Computed values

Compound	Symmetry	Case	Theory	Remark	Result
organosilicate glass (SiCOH) with CH3/Si = 1 (Si22C22O33H66 model)	-	reaction Si-O + NH3 → Si-NH2 + H-O of one molecule with one Si-O bond, lowest value found among bonds of this type	PBE0-D3(BJ) on r2SCAN+rVV10 geometries	the same calculation in r2SCAN+rVV10 missed its lab check on reaction energies; the glass is a bond-switching model	ΔE_rxn (vs. free molecule + empty glass, negative = favourable) -0.13 eV
COOH* → CO* + OH* on IrSi(011)	-	-	non-spin-polarized r2SCAN+rVV10//rev-vdW-DF2	the same calculation in rev-vdW-DF2 missed its lab check; these minima needn't be the lowest	forward barrier height from the neighboring reactant-side minimum to the saddle point 0.573 eV; transition-state energy relative to the local minimum just after it on the reaction path 1.980 eV
otherwise H-covered Si(001)-2×1 with rebonded SB steps	-	reaction H2O(g) → OH* + H* (dissociative adsorption) at the two atoms of the upper terrace's last dimer (bare Si and bare Si), 4.73 nm² cell	HSE06-D3(BJ)//r2SCAN+rVV10 with a ωB97M-V cluster correction	not checked against measurements	ΔE_ads before reaction (negative if bound) -0.73 eV; reaction energy relative to the separated reactants -2.79 eV
aqueous etching reaction in which HF acts with ethanoic acid to split the Si–N bond of Si(NH2)2F-NHSiH3 (a model cluster for Si3N4)	-	with 3 extra water molecules treated explicitly, 1 mol L⁻¹ preassembled etchant, via an associative pathway	ωB97M-V/C-PCM//B3LYP-D4	this method missed its lab check	free energy of the fifth transition state (hydrogen transfer) with respect to the isolated reactants at 25 °C -73.4 kJ mol⁻¹; G(fifth intermediate, adduct) − G(separated reactants) at 25 °C -91.1 kJ mol⁻¹; ΔG(TS6, Si–N cleavage) vs. separated reactants at 25 °C -66.2 kJ mol⁻¹; ΔG of the product complex vs. separated reactants (25 °C) -84.4 kJ mol⁻¹
tetragonal (P4mm) PbTiO3(001) sandwiched between SrO-terminated SrRuO3(001) electrodes under short-circuit conditions	-	21 cation planes thick, ending in TiO2, cubic perovskite SrRuO3 strained to fit the film, abrupt single-domain model, planes counted from the interface that the polarization points away from	r2SCAN+rVV10	not checked against measurements	DOS at the Fermi level in cation layer 19 0.029 per eV per cation; DOS at the Fermi level in cation layer 20 0.0022 per eV per cation; DOS at the Fermi level in cation layer 21 0.049 per eV per cation
gas-phase reaction Fe(CO)4(thf) → Fe(CO)3(thf) + CO	-	thf: tetrahydrofuran	ωB97M(2)//PBE0-D3(BJ)	this method missed its lab check; far from the other functionals; a ground state's spin is unsure	bond dissociation enthalpy (BDE) at 298 K 202.1 kJ mol⁻¹
gaseous Mo(PF3)5	-	-	ωB97M-V//PBE0-D3(BJ)	-	multiplicity (2S + 1) of the ground state 1
dissociative attachment process e + WI2 → I⁻ + WI in the gas phase	-	-	PBE0-D3(BJ)//ωB97X-D3(BJ)	not checked against measurements	thermodynamic threshold (T = 0 K) 0.22 eV
the aqueous cleavage of the Si-N bond of Si(NH2)2(OH)-NHSiH3 (a cluster model of silicon nitride) by OH⁻ with N(CH3)4⁺	-	3 further explicit waters, etchant at 1 mol/L, its parts already together, an alternative to the lowest path found, associative path	r2SCAN-D4/SMD//B3LYP-D4	this method missed its lab check; ωB97M-V's Si-N barriers are far below those from measured etch rates	largest free energy barrier at 25 °C measured from the reactants or any preceding minimum 62.2 kJ mol⁻¹
ZB AsGa	-	point defect Sb_Ga, charge state +1, 1 unpaired electron, free-carrier scattering neglected, defect concentration 1 × 10²⁰ cm⁻³	PBEsol (partly with r2SCAN force constants) + T-matrix and Boltzmann transport	the same calculation in r2SCAN missed its lab check on dopants that give free carriers; the defect's scattering is probably a little low; leaves out scattering by the defect's spin or reorientation; from a small supercell, whose images affect the defect strongly	relative decrease in lattice thermal conductivity κL at 300 K 48 %; increase in thermal resistivity at 300 K 26 m K/kW
O vacancy near the amorphous HfO2/amorphous InGa3Zn2O8 interface	-	layer: amorphous InGa3Zn2O8, distance from interface 1: 0.7 Å, bonded atoms: 1 Ga + 1 Hf + 1 Zn	hybrid DFT (HSE06)	one site in one model; a metastable level; the glass itself may hold the carrier; includes a wider rearrangement of the stack; not converged with the cell's size; this method missed its lab check; includes rebonding	vertical CTL (+1 → 0) referenced to the VBM of a-InGa3Zn2O8 3.57 eV; energy gained by relaxing the defect in charge state 0 from the geometry of charge state +1 1.24 eV; vertical CTL (0 → +1) referenced to the VBM of a-InGa3Zn2O8 0.81 eV; energy gained by relaxing the defect in charge state +1 from the geometry of charge state 0 1.53 eV; offset ΔQ of the potential energy minima in the configuration coordinate diagram, +1/0 16.5 amu^½ Å
thermal ALD process for TaSi2 with TaF5 as the first precursor and SiH2I2 as the second reactant on Si-terminated TaSi2(10-12)	-	doses: 10 Pa for 2 s then 100 Pa for 10 s, with 5 s purges	a mean-field microkinetic model on RPBE//rev-vdW-DF2 (worse than guessing on published processes)	this model missed its lab check; some by-products' volatility is assumed; no growth of TaSi2; that may be false, as this functional puts deposition too far uphill	net number of Si atoms deposited per unit area per cycle at 100 °C 0.00 atoms/nm²; net number of Ta atoms deposited per unit area per cycle at 100 °C 0.00 atoms/nm²; net number of Si atoms deposited per unit area per cycle at 200 °C 0.00 atoms/nm²; net number of Ta atoms deposited per unit area per cycle at 200 °C 0.00 atoms/nm²; net number of Si atoms deposited per unit area per cycle at 300 °C 0.00 atoms/nm²; net number of Ta atoms deposited per unit area per cycle at 300 °C 0.00 atoms/nm²
gas-phase reaction SiCl3I → SiCl3 + I	-	-	a collision-limit estimate on r2SCAN-D4//PBE0-D3(BJ) with Lindemann falloff	not checked against measurements	lg(k_upper / s⁻¹) at 300 °C, 100 Pa of N2 -10.5
aqueous Ga-As scission with OH⁻ as the etching species (Ga(OH)2(H2O)-AsH2 cluster for GaAs)	-	hydrolysis in 1 M etchant with 4 extra explicit solvent waters	ωB97M-V/SMD//B3LYP-D4	this method missed its lab check; no saddle was found, so a constrained structure stands in for it; includes the metal's uptake of water; the metal may hold too few waters	G(TS1) − G(separated reactants) for Ga-O formation and Ga-As cleavage at 25 °C 32.1 kJ mol⁻¹
Ni3Si	Pm-3m	r2SCAN structure	HSE06 + Boltzmann transport with a constant mean free path	not checked against measurements	three-axis average of the transverse orbital MR at a field-mean free path product of 100 T nm 0.98 %; three-axis average of the transverse orbital MR at a field-mean free path product of 1000 T nm 39 %; three-axis-averaged longitudinal orbital magnetoresistance at Bλ = 100 T·nm 0.15 %; three-axis-averaged longitudinal orbital magnetoresistance at Bλ = 1000 T·nm 2.6 %
elementary step CH2CH* + O* → C2H2* + OH* on W(110)	-	-	RPBE//rev-vdW-DF2	not checked against measurements	ΔE_rxn (species adsorbed separately) -0.03 eV